Calculated properties

SrZnCl4 (I41/a) | r2SCAN+rVV10 | magnetization M: 0.00 μB per atom
Li7Mg2Ga7O16 (P2/m) | r2SCAN meta-GGA | magnetization M: 0.00 μB per atom